## single Cl atom adsorbed on a suspended 2H-WSe2 monolayer
HSE results
remark: such sites, shapes and spins missed their lab check
height of the Cl atom above the outermost atomic plane (q = 0): 2.51 Å
Bader net charge on chlorine in charge state 0: -0.39 e
total spin magnetisation (q = -1): 0.0 μ_B
distance from Cl to the nearest Se atom, charge state q = -1: 3.13 Å
height of the Cl atom above the outermost atomic plane (q = -1): 2.51 Å
Bader net charge on chlorine in charge state -1: -0.76 e